Simulation summary

compound	space group	functional	formation energy from the elements [eV atom⁻¹]
hexagonal Ga3Fe6Mn3Ge2	P-6m2	DFT-r2SCAN	-0.03